Simulation summary

ωB97M-V with measured sublimation enthalpies predicts that the reaction Ru(EtCp)(dmpd)(g) + 28 N2O(g) → Ru(s) + 14 CO2(g) + 10 H2(g) + 28 N2(g) (dmpd: 2,4-dimethylpentadienyl) (remark: this method missed its lab check) has a ΔH_298K for the reaction of -83.17 eV.

r2SCAN with half a core hole predicts that an O atom (neighbours Zn at 1.91 Å (which has 4 O), Zn at 1.92 Å (5 O), In at 2.03 Å (5 O)) in amorphous InGaZnO₄ generated with a cooling rate of 270 K/ps (quenched sample no. 3, free of defects, convolved with a 1 eV broadening function, energies calibrated on the observed peak of ZnO) (remark: such values missed their lab check; a learned potential made the glass) has an onset energy of the oxygen K-edge NEXAFS spectrum at the 0.25 Mb level of 531.18 eV, an O K-edge XAS intensity-weighted average energy (IWAE, 528–548 eV) of 538.85 eV, an O K-edge XAS peak position (1st of 4 peaks) of 534.3 eV, an O K-edge photoabsorption peak location (no. 2 of 4) of 537.1 eV, an O K-edge photoabsorption peak location (no. 3 of 4) of 540.8 eV and an energy of the 4th of 4 peaks in the oxygen K-edge X-ray absorption spectrum of 543.1 eV.

r2SCAN on r2SCAN+rVV10 geometries predicts that a surface O atom (bonded to H and 3 Hf; donating an H bond to O; 1.5 Å below the adsorbate-free surface's top heavy atom) beside reacted acetic acid (split into C2H3O2 (on Hf) and H (on O)) on hydroxylated monoclinic HfO2(-111), with 2.3 terminal OH, 2.3 bridging OH and 2.3 H2O per nm² (coverage 0.76 per nm²) (remark: other products may be lower) has an O Bader charge (ground state) of -1.38 e and a q_Bader(O) with the core hole (hole charge included) of -0.86 e.

HSE06 ΔSCF on r2SCAN+rVV10 geometries gives an O atom (in C3H11HfO6Ti; bonded to H and Hf; one of 2 alike) of the adsorbed product of the step Hf-O-H* + Ti(OMe)4 → Hf-O-Ti(OMe)3* + MeOH (earlier: HfCl4 binds at O-H and loses Cl as HCl, then H2O replaces the grafted group's Cl with OH, releasing HCl (three times)) on α-cristobalite SiO₂(101) slab with single (Q3) silanols at a coverage of 4.9 nm⁻² (coverage 0.61 × 10¹⁴ cm⁻²) (remark: its lab check passed, but had no case like this; the product may have lower forms) an O 1s binding energy (referenced to the vacuum level of the adsorbate-free surface, calibrated to one measured line) of 537.41 eV and an O 1s core-level shift with respect to the substrate line of -0.54 eV.

PBE0-D3(BJ) on r2SCAN+rVV10 geometries gives the reaction Si-N + H2O → Si-OH + H-N of one molecule with one Si-N bond in amorphous SiOCN with 11% H (modelled as Si40O40N18C10H14) (at one 1.68 Å bond picked for a low transition state, with the attacked Si bonded to 3 O and 1 N, and the leaving N to 1 H and 2 Si at angles of 118° and 125° to the bond) (remark: the glass is a bond-switching model) a calculated band gap E_g at Γ of the pristine host (no molecule present) of 6.46 eV and a calculated reactant-state energy gap of the cell at the Gamma point (molecule alongside) of 6.51 eV.

HISS gives an O vacancy binding two H atoms in amorphous In-Zn-O (In:Zn = 5:1) (site mean) (remark: a learned potential made the glass; not checked against measurements) a lowest single-jump barrier, M–H → M′–H, charge 0 of 0.76 eV.

PBEsol ΔSCF on r2SCAN geometries predicts that the point defect Ga_{Si} in Si (silicon) (charge -1, atom: Si with 3 Si at 2.34 to 2.35 Å and 1 Ga at 2.38 Å, 2.4 Å from the defect) (remark: such values missed their lab check; one k-point can split like atoms by about 0.3 eV; the frozen core may make Si's shifts 10 to 20% too large) has a ΔE_B(Si 2p) relative to the perfect crystal of -0.65 eV.